DFT results

## AlHCl adsorbed on Rh(111)
rev-vdW-DF2 results
remark: a bond is so stretched that an adsorbate may be little more than its pieces; some starts fell apart, so it may be short-lived
q_Bader(ads): 1.03 e
work function shift on adsorption at 1 adsorbate per 1.01 nm²: 0.28 eV
highest harmonic vibrational frequency of the adsorbate: 1865 cm^-1

## Si(nPr)(OMe)3 adsorbed on α-cristobalite SiO2(101) with 4.9 single silanols per nm², associative (non-dissociative) adsorption at 0.61 nm⁻²
rev-vdW-DF2//r²SCAN+rVV10 results
remark: the same calculation in r2SCAN+rVV10 missed its lab check
adsorption energy (negative if bound): -1.00 eV

## Nb(CH3)Cl2* → NbCl2* + CH3* on Si-terminated NbSi2(10-12)
optB88-vdW//rev-vdW-DF2 results
remark: this method puts whole depositions too far uphill; the surface itself rearranges
reaction energy E_rxn, non-interacting separate adsorbates: -0.44 eV

## transition state of the gas-phase ligand exchange MoO2Br2 + SiH3N(CH3)2 → MoO2(N(CH3)2)Br + SiH3Br, singlet-state reaction
ωB97X-D3(BJ) results
d(Si–Br) of the forming bond: 2.29 angstrom
Mayer bond order between the bond-forming Si and Br atoms: 0.90

## amorphous RuO2 film on Ru(0001) bearing 3.8 OH/nm² (model of the native oxide on Ru), reaction pyridine → C5H5N* (in which its C bonds to the surface's O), supercell area of 1.57 nm²
RPBE//r²SCAN+rVV10 results
remark: not checked against measurements; its electronic state is in doubt; one patch of a glass that a learned potential made
reaction energy from the separated reactants to the adsorbed products: 0.86 eV

## SiCl2I* → SiClI* + Cl* on the Si/Ti-terminated C54-TiSi2(131) surface (lattice parameters a < b < c)
harmonic transition-state theory on rev-vdW-DF2 results
remark: this method missed its lab check on barriers; the saddle is mainly another motion than the bond's breaking; further bonds break past the saddle
log10 of the forward rate constant in s⁻¹ at 200 °C: 6.9
log10 of the forward rate constant in s⁻¹ at 300 °C: 7.9
log10 of the forward rate constant in s⁻¹ at 400 °C: 8.6
base-10 logarithm of the per-site reverse rate constant in s⁻¹ at 300 °C and unit coverages: -2.1

## amorphous AlOF, reaction Al* + 3 F* + Hhfac(g) → Al vacancy + AlF2(hfac)(g) + HF(g) at a top Al atom (originally bonded to 4 F and 2 O), in a rebuilt form of the surface, 1.39 nm² cell
ωB97M-V//r²SCAN+rVV10 results
remark: r2SCAN+rVV10 missed its lab check on which materials etch; one site of one small amorphous model
energy change of the overall reaction per etched atom: 4.47 eV

## amorphous oxide with a metal composition of In:Ga:Zn = 1:1:2, Zn atom (bonded to 4 O; 3.07 Å from the defect) at interstitial H (charge -1; as H on metal; nearest metals Zn at 1.7 Å, In at 2.0 Å, Zn at 2.5 Å, Ga at 3.1 Å and Zn at 3.1 Å)
HSE06 on r²SCAN geometries results
remark: such values missed their lab check; a learned potential made the glass; usually not the lowest form at this charge
⁶⁷Zn quadrupole coupling constant (C_Q): 26.1 MHz

## the reaction Ni(EtCp)* + H* → Ni* + EtCpH* on Ni-terminated δ-Ni2Si(100) (axes b < a < c), EtCpH: 1-ethylcyclopentadiene
harmonic transition-state theory on optB88-vdW//rev-vdW-DF2 results
remark: the same calculation in rev-vdW-DF2 missed its lab check on barriers; the saddle is only one stage's, and another may be higher; DFT didn't follow the whole path
log10 of the site-normalized forward rate constant in s⁻¹ at unit coverages, 200 °C: 5.2
log10 of the site-normalized forward rate constant in s⁻¹ at unit coverages, 300 °C: 6.6
log10 of the site-normalized forward rate constant in s⁻¹ at unit coverages, 400 °C: 7.6
base-10 logarithm of the per-site reverse rate constant in s⁻¹ at 300 °C and unit coverages: 7.9

## OH⁻ attack on a Sn(OH)2F-OSn(OH)3 cluster representing SnO2 with Sn–O bond rupture in aqueous medium, microsolvated by 3 additional H2O, c(etchant) = 1 mol/L, bond hydrolysis
ωB97M-V/SMD//B3LYP-D4 results
remark: this method missed its lab check; includes the metal's uptake of water; the metal may hold too few waters; forms with a further bridge, which can be much lower, were left out
ΔG of the reactant complex vs. separated reactants (25 °C): -157.3 kJ/mol
ΔG(separated reactants → TS) at 25 °C for Sn–O rupture: -109.3 kJ/mol
G_rel of the product complex (25 °C, reference: infinitely separated reactants): -134.8 kJ/mol

## SiH3N(CH3)2 + N2H4 → SiH3NHNH2 + HN(CH3)2 protolysis transition state in the gas phase, singlet-state reaction
ωB97X-D3(BJ) results
distance between the Si and N atoms of the bond being broken: 1.89 angstrom
bond order (Mayer) of the Si–N bond undergoing cleavage: 0.76
distance between the H and N atoms of the bond being broken: 1.33 angstrom
bond order (Mayer) of the H–N bond undergoing cleavage: 0.44
d(Si–N) of the forming bond: 2.04 angstrom
Mayer bond order between the bond-forming Si and N atoms: 0.62

## surface-hydroxylated alpha-Al2O3(0001) with bridged OH groups at an areal density of 15.3 nm⁻², ordered monolayer of the aminosilane C16H21NSi (O-H* + R-SiMe2(NMe2) → O-SiMe2R* + HNMe2, R = biphenyl-4-yl), 2.56 molecules per square nanometre, with 2 in the computational cell
BEEF-vdW on rev-vdW-DF2 geometries results
remark: this kind of calculation missed its lab check; such changes were mostly too negative
work function change upon coating (vacuum level shift, no band bending): 0.39 eV

## cubic ruthenium aluminide (RuAl) [Pm-3m], substitutional Ga on the Al sublattice at an anti-phase boundary on (110), displacement vector 1/2[1-11], after lateral displacement from the ideal structure
r2SCAN meta-GGA results
shortest interatomic distance from Ga at the site adjacent to the fault plane (closest site): 2.547 angstrom
shortest bond length of Ga in the bulk-like region away from the fault: 2.577 angstrom
V_rel (far from the fault): 0.5 Å³

## diamond cubic silicon, substitutional Ga atom neighboring the vacancy, spin-polarized, total moment 1 μB at charge state 0 and 2 μB at charge state -1
DD-r²SCAN results
remark: the spin is unsure; such values missed their lab check
spectral width of the emission at T = 0 K (e⁻ capture, initial q = 0): 0.12 eV
luminescence band width at 0 K for capture of a hole by the defect with charge -1: 0.09 eV

## hydroxylated monoclinic HfO2(-111), with 2.3 terminal OH and 2.3 bridging OH per nm², reaction O-MoF5* + H2O → O-MoF4(OH)* + HF (co-reactant's ligand exchange; following O-H* + MoF6 → O-MoF5* + HF; the grafted Mo is bonded to two O of the surface), 1.31 nm² cell
ωB97M-V//r²SCAN+rVV10 results
remark: not checked against measurements; the reference surface relaxed to a lower form
adsorption energy prior to reaction, negative for binding: -1.36 eV
energy change on going from the separated reactants to the separated products: 0.26 eV
energy of reaction from isolated reactants to isolated products, at the best site identified: 0.10 eV
E(adsorbed products) − E(separated reactants), before desorption: -0.35 eV
desorption energy of the volatile product: 0.61 eV

## bixbyite In2O3 [Ia-3], C on O's site next to W on In's site, charge +3, C1 symmetry, local vibrational mode: the highest of 2 found about its light atoms, mainly a stretch of W-C
RPBE at r²SCAN's lattice results
remark: its lab check passed, but had no case like this
ω_harm: 898 cm^-1

## triclinic ordered GeSe0.75S0.25 [P-1], interstitial F, chemically ordered alloy, elemental reservoirs (Δμ_i = 0 for all species)
rev-vdW-DF2 with HSE06 band edges results
remark: a lower state may be missing; not checked against measurements
midgap formation energy: -2.23 eV
favoured charge state with the Fermi energy at the middle of the band gap: -1 e

## bare (110) face of NiAl, surface Al atom (bonded to 6 Ni and 2 Al, and to O of the adsorbate; 0.2 Å above the adsorbate-free surface's top heavy atom) beside intact adsorbed hexafluoroacetylacetone (enol), at a coverage of 1.08/nm²
PBEsol ΔSCF on r²SCAN+rVV10 geometries results
remark: its lab check passed, but had no case like this; its calibration, in a metal, may not carry over
Al 2p3/2 core-level binding energy relative to E_F (calibrated against one experimental peak): 72.88 eV

## gaseous GaMe2(OiPr)⁻, doublet, anion of: isopropoxodimethylgallium
ωB97X-D3(BJ) results
Hirshfeld fragment spin of the propan-2-olato ligand: 0.09

## gas-phase ligand exchange Pt(MeCp)(CH3)3 + BCl3 → Pt(MeCp)(CH3)2Cl + BCl2CH3
r²SCAN-D4//ωB97X-D3(BJ) results
remark: not checked against measurements; part of the path wasn't followed, so the barrier may be higher
298 K activation enthalpy for the singlet channel measured from the separated-reactant asymptote: 63.1 kJ/mol

## 2×1 reconstruction of the clean Si(001) surface, reaction PH3(g) → PH2* + H* (dissociative adsorption; PH2 goes to the Si atom and H to the Ge atom) at neighbouring atoms of two dimers in one row (bare Si and bare Ge), surface supercell of 2.36 nm²
RPBE//r²SCAN+rVV10 results
remark: not checked against measurements
adsorption energy prior to reaction, negative for binding: -0.67 eV

## 3C-SiC (F-43m) with Te on 3.12% of the Si sites (1.5×10²¹ cm⁻³), periodic array of neutral dopants, at the undoped r2SCAN lattice, site symmetry -43m, no spin-orbit coupling
TASK on r²SCAN geometries results
remark: the same calculation in HSE06 missed its lab check; another form is close in energy, and other methods may prefer it
calculated E_g(charged) − E_g(neutral) for the undoped host with as many extra electrons in jellium: -0.087 eV
electron effective mass from the plasma frequency (undoped host in jellium, same n): 0.382 m₀
unscreened plasma energy ħω_p of the undoped host at the same electron density in jellium: 3.30 eV

## hexagonal wurtzite AlN, (0001) film strained biaxially by -2%, single-domain switching through the nonpolar layered hexagonal structure
r²SCAN+rVV10 results
½ΔP on switching, c-axis component: 144.7 μC/cm2
mean distance moved by the anions relative to the cations: 1.244 angstrom
Z* of an anion averaged over its travel: -2.92 e

## MeC(NMe)2 adsorbate layer on Ru(10-11), 0.93 nm² cell, Me-amd: N,N'-dimethylacetamidinate
optB88-vdW//rev-vdW-DF2 results
remark: not checked against measurements
adlayer formation energy per adsorbate at 1.1 nm⁻², from CH4(g), NH3(g) and H2(g): 1.98 eV
adlayer formation energy per adsorbate at 2.2 nm⁻², from CH4(g), NH3(g) and H2(g): 2.12 eV
adlayer formation energy per adsorbate at 3.2 nm⁻², from CH4(g), NH3(g) and H2(g): 2.43 eV